MnTlF4 (No. 15)
functional: r2SCAN+U
rms displacement u_rms of Tl along [100] at T = 298 K: 0.164 Å
root-mean-square displacement of thallium atoms along b at 298 K: 0.140 Å
root-mean-square displacement of thallium along the c axis at 298 K: 0.184 Å
rms displacement u_rms of Mn along [100] at T = 298 K: 0.099 Å
root-mean-square displacement of manganese atoms along b at 298 K: 0.092 Å
root-mean-square displacement of manganese along the c axis at 298 K: 0.095 Å

SnCr3Cu2S8 (No. 166)
functional: DFT (r2SCAN)
root-mean-square displacement of sulfur along the c axis at 298 K: 0.080 Å
rms displacement of S perpendicular to c at 298 K: 0.080 Å

tetragonal LaOCl
functional: DFT (r2SCAN)
root-mean-square displacement of lanthanum along the c axis at 298 K: 0.080 Å
rms displacement of La perpendicular to c at 298 K: 0.072 Å
root-mean-square displacement of oxygen along the c axis at 298 K: 0.094 Å
rms displacement of O perpendicular to c at 298 K: 0.079 Å
root-mean-square displacement of chlorine along the c axis at 298 K: 0.100 Å
rms displacement of Cl perpendicular to c at 298 K: 0.113 Å

Pr3Si2O8Cl (No. 15)
functional: DFT (r2SCAN)
rms displacement u_rms of O along [100] at T = 298 K: 0.092 Å
root-mean-square displacement of oxygen atoms along b at 298 K: 0.084 Å
root-mean-square displacement of oxygen along the c axis at 298 K: 0.082 Å
rms displacement u_rms of Cl along [100] at T = 298 K: 0.099 Å
root-mean-square displacement of chlorine atoms along b at 298 K: 0.102 Å
root-mean-square displacement of chlorine along the c axis at 298 K: 0.241 Å